{"formula": "amorphous InGaZnO4 quenched at 3 K/ps", "case": "O atom (bonded to 2 Ga and 1 Zn; 2.48 Å from the defect) at an O vacancy holding two H (charge 0; as two H on metals; the missing O was bonded to 3 Ga; nearest metals Ga at 1.6 Å, Ga at 2.1 Å, Ga at 2.8 Å, Ga at 2.9 Å and Zn at 3.3 Å)", "xc": "r²SCAN", "remark": "such values missed their lab check; a learned potential made the glass; includes a lasting rearrangement of the glass", "C_Q (e²qQ/h) of ¹⁷O [MHz]": -4.36, "EFG asymmetry parameter η": 0.44}